With r²SCAN, we obtain for niobium replacing scandium in cubic Sc₂O₃ (Ia3̄) (substitutional site 8a, coordination number 6 with O ligands, mean bond length at the site 2.12 Å) (remark: the spin is unsure) an unpaired-electron count n_unp at a net charge of +2 of 0.0, an unpaired-electron count n_unp at a net charge of +1 of 1, an unpaired-electron count n_unp at a net charge of 0 of 2, an unpaired-electron count n_unp at a net charge of -1 of 3, an unpaired-electron count n_unp at a net charge of -2 of 2 and a local magnetic moment on the Nb atom in charge state +1, within its PAW sphere of 0.71 Bohr magnetons.
Calculations on the clean NbN(100) surface after uptake of 2.6 H atoms/nm² (lateral cell area of 0.78 nm²) with r2SCAN+rVV10 yield a no. of broken back bonds (whole cell) of 0.
Calculations on a C atom (in C12H34N4Zr; bonded to 3 H and N; C-N 1.46 Å; one of 3 alike) of reacted Zr(NEtMe)4 (turned into C12H34N4Zr (with H2 from the slab, on O)) on SiO₂(101) (α-cristobalite, single SiOH: 4.9 nm⁻²) (adsorbed at an areal density of 0.61/nm²) with PBEsol ΔSCF on r2SCAN+rVV10 geometries (remark: not checked against measurements; other products may be lower) yield a C 1s core-level binding-energy shift relative to C bonded to 3 H and N in gaseous Zr(NEtMe)4, averaged over 4 such atoms of 0.26 eV.
Calculations on a zinc interstitial defect in 4H-SiC (polytype 4H, charge state 0, directional avg.) with PBEsol (partly with r2SCAN force constants) + T-matrix and Boltzmann transport (remark: the same calculation in r2SCAN missed its lab check; rough, as it's largely extrapolated to long waves; from a small supercell, whose images affect the defect strongly) yield a κph (T = 300 K, n_def = 1 × 10²¹ cm⁻³) of 53.3 W/(m K).
Calculations on iron replacing silicon in Pd2 Si1 (P6̄2m) (energetically preferred site among the inequivalent ones) with RPBE on r2SCAN geometries (remark: not checked against measurements) yield a defect formation energy of dissolved Fe, chemical potentials fixed by bulk Fe and bulk Si of 1.93 eV.
Calculations on intact adsorbed AlMe2(OiPr) on pristine Cu(111) (adsorbed at an areal density of 0.67/nm²) with r2SCAN on r2SCAN+rVV10 geometries yield an adsorbate-modified work function of 4.43 eV.
With r2SCAN+rVV10, we obtain for a bilayer of GaSe-type Ga2SSe (Se-Ga-Ga-S from the bottom) on PtSe2 sliding from AbC AbbA to AbC BccB stacking (stacking sequence read from the bottom up, capital letters denote anions, lattice-matched by strain) (remark: not checked against measurements; the shear stress is rough) a peak interlayer shear stress (out of AbC BccB stacking) of 303 MPa.
With HSE06 (partly with r2SCAN force constants) + T-matrix and Boltzmann transport, we obtain for interstitial Cu in C (Fd-3m) (charge -2, 1 unpaired electron, no free-carrier scattering) (remark: the same calculation in r2SCAN missed its lab check on dopants that give free carriers; leaves out scattering by the defect's spin or reorientation; rough, as it's largely extrapolated to long waves; from a small supercell, whose images affect the defect strongly) a κph (T = 300 K, n_def = 1 × 10²¹ cm⁻³) of 104 W/(m K).
Calculations on the etch step (*Si)2(*SiH)SiH + H2O2(g) → (*Si)(*SiH)SiH(OH) + *Si(OH) (H2O2 breaking the Si-Si back bond; biaxially strained by -2%) on (2×1) Si(100) with one hydrogen atom chemisorbed on each atom of the surface dimers (periodic slab with a lateral area of 1.14 nm²) with HSE06-D3(BJ)//r2SCAN+rVV10 (remark: its k-points omit Γ, so the gap may be too wide) yield a theoretical E_gap (thin slab, incl. surface states, before reaction) of 2.11 eV, a slab HOMO energy vs. vacuum before the reaction step of -5.29 eV, a LUMO level of the slab before the etch step (E_vac = 0) of -3.18 eV, a theoretical band gap Eg of the thin slab after reaction (surface states included, any gas-phase product removed) of 2.12 eV, an E_HOMO of the reacted slab (E_vac = 0, any gas product removed) of -5.14 eV and a lowest unoccupied energy level of the slab relative to vacuum after the reaction step and removal of any gaseous product of -3.02 eV.
With r²SCAN, we obtain for an In atom (bonded to 5 O; 3.66 Å from the defect) at interstitial H (charge +1; as a hydroxyl; nearest metals In at 2.6 Å, In at 2.6 Å, In at 2.6 Å, In at 2.7 Å and In at 2.8 Å) in In₂O₃ with an amorphous structure (remark: such values missed their lab check, which had only other elements; a learned potential made the glass) a C_Q(¹¹⁵In) of -219 MHz and a η (EFG) of 0.07.
With LAK on r2SCAN geometries, we obtain for an In atom (bonded to 6 O; 3.82 Å from the defect) at interstitial H (charge -1; as H on metal; nearest metals Zn at 1.6 Å, Zn at 1.9 Å, In at 2.0 Å, Zn at 2.2 Å and In at 3.4 Å) in non-crystalline In–Ga–Zn oxide with [In]:[Ga]:[Zn] = 5:1:6 (remark: such values missed their lab check, which had only other elements; a learned potential made the glass; usually not the lowest form at this charge) a C_Q(¹¹⁵In) of -114 MHz.
With PBE0-D3(BJ)//ωB97X-D3(BJ) (ωB97X-V for some structures), we obtain for the reactant complex of the gas-phase oxidative addition Ru(cymene) + HBr → RuH(cymene)Br (triplet; cymene: p-cymene) (remark: not checked against measurements) a relative enthalpy ΔH at 298 K (isolated reactants taken as zero) of -62.3 kJ mol⁻¹.
With r²SCAN, we obtain for a free-standing 0.42 nm diameter [100] nanowire of Nb3Al (Pm-3n) (4 atoms per repeat, as AlNb3) (remark: another spin state competes) a broadened density of states at the Fermi level (EF in the band gap) of 0.0012 states/(eV atom).
Calculations on an O atom (bonded to 3 In and 1 Zn; 2.74 Å from the defect) at an O vacancy with one H 2.5 Å away (charge -1; as H on metal; the missing O was bonded to 4 In; the metals nearest to the vacant site are In at 1.6 Å, In at 1.9 Å, In at 2.4 Å, In at 2.6 Å and Zn at 3.6 Å) in a-In-Zn-O (cation ratio In:Zn = 2:1) with HSE06 on r2SCAN geometries (remark: such values missed their lab check; a learned potential made the glass; it may ionize in a larger cell; metals trap two of the electrons, and in HSE06 such forms are almost never as stable as charge +1) yield a ¹⁷O NMR quadrupolar coupling parameter C_Q of -3.19 MHz.
Calculations on the polar Pca2₁ phase of ZrO₂ with 3.12 cat.% Al and H on 1.56% of anion sites (unstressed, one Zr₃₁AlO₆₃H special quasi-random structure, single-domain, long axis labelled 1, positive 3 along the polarization relative to the fluorite parent phase) with r2SCAN+rVV10 yield a clamped-ion e33 of 0.64 C/m², an e33, ionic part of -2.46 C/m² and a C33 at fixed internal atomic coordinates of 420 GPa.
With PBEsol ΔSCF on r2SCAN+rVV10 geometries, we obtain for a surface Ta atom (bonded to 5 N, and to Cl of the adsorbate; 0.6 Å below the adsorbate-free surface's top heavy atom) beside reacted SiCl2 (split into ClSi (on N and Ta) and Cl (on Ta)) on bare cubic TaN(100), distorted (coverage 0.65 per nm²) (remark: its lab check passed, but had no case like this; the thin slab distorts; the surface is metastable, as it has a lower form; includes a rearrangement of the slab; the slab is probably too thin, so it may be 0.4 eV off; other products may be lower) a binding energy offset of the tantalum 4f7/2 photoemission peak from the substrate's own peak of 0.22 eV.
With HSE06 ΔSCF on r2SCAN+rVV10 geometries, we obtain for an O atom (bonded to H and C; donating an H bond to N) of intact adsorbed hexafluoroacetylacetone (enol) on pristine AlN(101̄0) (adsorbed at an areal density of 1.08/nm²) (remark: not checked against measurements; at best metastable, as a reacted form is lower) an O 1s XPS chemical shift vs. O bonded to H and C in gaseous hexafluoroacetylacetone of -3.27 eV.
Calculations on an ordered monolayer of the alkyne C20H38 (R-C≡CH → RCC* + ½ H2, R = octadecyl) on pristine Ta(110) (1-molecule cell, 4.35 molecules/nm²) with optB88-vdW on rev-vdW-DF2 geometries (remark: not checked against measurements; noisy by about 0.05 eV) yield a work function Φ of the uncoated substrate of 4.99 eV.
With r2SCAN+rVV10, we obtain for a gain peak (mostly the rock of CH3 bonded to N; the lower in wavenumber of 2 such) in the infrared difference spectrum (after less before, reacting groups only, field normal to the surface, 20 cm-1 line width) of the step SiMe3(NMe2) → SiMe3* + NMe2* on clean GaAs(110) slab (lateral cell size 1.4 nm²) (remark: not checked against measurements; the product may have lower forms) an IR intensity gain per cell, expressed as a single line of equal peak height of 1.5 km/mol.
With r2SCAN+rVV10, we obtain for SiH(NMe2)3 adsorbed on W(110), with half a layer of O in threefold hollows (2×1) (coverage 0.88 per nm², intact) (remark: at best metastable, as a reacted form is lower in r2SCAN+rVV10) a q_ads (Bader, net) of 0.34 e and a ΔΦ of -1.27 eV.
Calculations on scandium replacing hafnium next to titanium replacing hafnium in ferroelectric orthorhombic HfO₂ (charge 0, spin 1/2, about C1 symmetry, nucleus: Hf with 7 O at 2.03 to 2.26 Å, 4.65 Å from the atom with the most spin) with DD-PBE0 on HSE06 geometries (remark: a lower, rearranged state exists; the electron may be partly the host's own) yield a ∫(ρ↑ − ρ↓) dV over the atom's Voronoi cell of 0.001 electrons.
With optB88-vdW on rev-vdW-DF2 geometries, we obtain for an ordered monolayer of the phosphonic acid C4H11O3P (R-PO(OH)2 → RPO3* + H2, R = butyl) on pristine Al(111) (1-molecule cell, 3.63 molecules/nm²) (remark: not checked against measurements; noisy by about 0.05 eV) a work function Φ of the uncoated substrate of 4.22 eV.
Calculations on CH₃CH₂OH(ads) → CH₂CH₂OH(ads) + H(ads) on Mo(110) at a PhEt precoverage of 1.7 nm⁻² (1.75 nm² cell, PhEt: ethylbenzene) with harmonic transition-state theory on RPBE//rev-vdW-DF2 (remark: the search may have missed a lower arrangement of the layer; the reactant is unbound in this method, so this means little) yield a decadic logarithm of the forward rate coefficient in s⁻¹ at 200 °C of 2.4, a decadic logarithm of the forward rate coefficient in s⁻¹ at 300 °C of 4.0 and a decadic logarithm of the forward rate coefficient in s⁻¹ at 400 °C of 5.1.
Calculations on Ta on Zr's site in monoclinic ZrO2 (P21/c) (charge 0, spin 1/2, about C1 symmetry, nucleus: Ta with 7 O at 2.01 to 2.23 Å, part of the defect and with the most spin) with r2SCAN on HSE06 geometries yield a ∫(ρ↑ − ρ↓) dV over the atom's Voronoi cell of 0.596 electrons.